According to PBEsol, YInGa2N4 (P2/m) (remark: doubtful: the gap is so narrow that the bands may be inverted) has an average electron effective mass of 0.27 m_0.

According to WC, Pb3Hf2O7 (I4/mmm) (remark: doubtful: it includes the strain energy of another functional's geometry) has a heat of formation of -2.3 eV per atom.

According to PBEsol+D3(BJ), Mg2SnSiO6 (R3) (biaxially strained by -1.5% in the (0001) plane) has an average electron effective mass of 0.40 m_0.

At the PBE level, CuSnO2 (P4/nmm) shows a heat of formation of -0.8 eV per atom.

At the rVV10 level, 12R-PbI2 shows a frequency of the lowest Γ-point optical mode (negative values denote imaginary frequencies) of 18.08 cm-1.

According to HSE06, a sheet of Ti2Se3S has a calculated Eg of 1.3 eV.

At the PBEsol level, Ag2TaNbO6 (Amm2) shows a frequency of the lowest Γ-point optical mode (negative values denote imaginary frequencies) of 37.94 cm-1.

According to r2SCANh, Pd3Nb2S8 (Pbam) has a calculated Eg of 1.4 eV.

According to rigid-ion Morse (force field), MgZnO2 (P3m1) (biaxially strained by -0.8% in the (0001) plane) has an average volume per atom of 12 Å3/atom.

At the LDA level, CaZnGeSb2 (P-6m2) (remark: doubtful: it includes the strain energy of another functional's geometry) shows a heat of formation of -0.2 eV per atom.

At the PBE level, HfV3Si8 (Amm2) (uniaxial [001] strain of -1.5%) shows an average volume per atom of 14 Å3/atom.

At the PBEsol level, a sheet of InS (+2.4% uniaxial strain along a shortest lattice vector) shows an average electron effective mass of 0.23 m_0.